First-principles data

With rev-vdW-DF2//r2SCAN+rVV10, we obtain for bis(tert-butylimido)bis(dimethylamido)molybdenum adsorbed on a full inhibitor layer of butanethiol (bound by BuSH → C4H9S* + ½ H2; 6.1 per nm²) on clean W(110) (surface cell area 1.48 nm²) (remark: not checked against measurements) a molecular adsorption energy (negative if bound) of -0.51 eV.